* Be$_2$Ge$_2$P$_3$As in C2: DFT-r2SCAN formation energy -0.31 eV per atom
* Zr$_8$W in I4/mmm: DFT-HSE06 formation energy 0.19 eV per atom